First-principles data

WSnS4 [P-3m1]
functional: PBE+D3(BJ)
formation energy: -0.50 eV per atom

HfZrCrN3 [P3m1]
functional: r²SCAN
remark: doubtful: it includes the strain energy of another functional's geometry
formation energy: -1.55 eV per atom